Crystal & Space group & Case & Functional & Remark & Result & expt. \\
\hline
SrSc₂Se₄ & P2/m, no. 10 & - & r²SCAN+rVV10 & - & lattice thermal conductivity along the most conductive direction at 300 K (BTE, r2SCAN) 5.64 W/(m K) & - \\
Hg(IO₃)₂ & P2₁, no. 4 & - & r²SCAN+rVV10 & - & ΔEf -0.38 eV atom⁻¹ & - \\
(0001)-oriented TlLaSe₂ surface & R3̄m, no. 166 & - & r²SCAN+rVV10 & may be polar & surface formation energy 0.80 J/m2 & - \\
PbTi₃O₇ & P2₁/m, no. 11 & - & HSE06 & - & optical permittivity ε_opt 5.35; wavenumber of the lowest optical phonon at the Γ point 50 cm⁻¹; highest zone-centre phonon wavenumber with the longitudinal-optical (LO) correction 931 cm⁻¹ & - \\
Ta3NbO6 & P-1 & temperature: 300, grain: 50 & r²SCAN & - & lattice thermal conductivity along [001] at 300 K obtained by solving the BTE with r2SCAN force constants 13.89 W/(m K); fraction of bulk lattice thermal conductivity retained at a grain size of 50 nm at 300 K (r2SCAN) 33 % & - \\
(111)-oriented Ge₃SiS₈ surface & C2, no. 5 & - & r²SCAN+rVV10 & may be polar & surface formation energy 0.54 J/m2 & - \\
CuAlGeSe₄ & I4̄, no. 82 & - & r²SCAN & - & ΔEf -0.57 eV atom⁻¹ & - \\
(101)-oriented MgPt₂Be₂ surface & P4₂/mnm, no. 136 & - & GGA-PBEsol & - & vacuum work function 4.50 eV & - \\
CrRu(BO3)2 & R-3 & temperature: 300 & Boltzmann equation in the hybrid HSE06 & without scattering by spins & average lattice thermal conductivity at 300 K (HSE06) 44.9 W/(m K); κL along the lowest-κ direction at 300 K (HSE06, BTE) 38.76 W/(m K); ratio of maximum to minimum directional lattice thermal conductivity at 300 K from the Boltzmann transport equation with HSE06 1.24 & - \\
GeS₂ & Pmc2₁, no. 26 & - & r²SCAN+rVV10 & - & bulk modulus K 24 GPa & GeS2 (amorphous): bulk modulus = 13.5 GPa \\
LiNi₂O₄ & P4₃32, no. 212 & - & r²SCAN+U & - & ΔEf -1.23 eV atom⁻¹ & - \\
LiAlSiTe4 & Pm & - & r²SCAN+rVV10 & - & shear modulus μ 9 GPa; Young's modulus 23 GPa & - \\